Computed values

Crystal & Symmetry & Functional & Modulus of rigidity (G) [GPa] & Young modulus [GPa] \\
\hline
NaCl-type holmium bismuthide & - & r²SCAN & 38 & 94 \\
CrIrSb$_{4}$C$_{6}$O$_{6}$F$_{26}$ & P1 & r2SCAN+rVV10 & 6 & 16 \\
PtBrCl & R$\bar{3}$m & r2SCAN+rVV10 & 5 & 14 \\
AgPtAsS$_{2}$ & Cmc2$_{1}$ & r2SCAN+rVV10 & 23 & 63 \\
Zr$_{31}$VN$_{32}$ & Pm$\bar{3}$m & r²SCAN & 160 & 399 \\
Sr2Ag3Sn & Pmc21 & r²SCAN & 19 & 49 \\
LuTa3O9 & P21/m & r²SCAN & 114 & 291 \\
HfNbB$_{2}$ & Amm2 & r²SCAN & 187 & 442 \\